aminated m-HfO2(001) (3.8 μ-NH2 and 3.8 μ-OH per nm²), reaction N-H* + Ru(tmm)(CO)3 → N-Ru(CO)3(tmm·H)* (Ru(tmm)(CO)3 = tricarbonyl(trimethylenemethane)ruthenium), 1.06 nm² cell by ωB97M-V//r2SCAN+rVV10 (remark: r2SCAN+rVV10 missed its lab check on barriers; the slab has a lower form) → energy of the transition state with respect to the separated reactants 1.08 eV
O-terminated TiN(111) with 1 ML O on the sites of the next N layer and H on 1/3 of the O atoms, reaction C5H13O2Si* + H2 → C5H14O2Si + H* at a full inhibitor layer of trimethoxy(propyl)silane (bound by Si(nPr)(OMe)3 + H* → SiC5H13O2* + CH4O; 1.8 per nm²), 1.62 nm² cell by r2SCAN+rVV10 (remark: this method missed its lab check on layers' densities and losses; a lower path may exist) → barrier height measured from the adsorbed state 2.92 eV, energy of the transition state with respect to the separated reactants 2.80 eV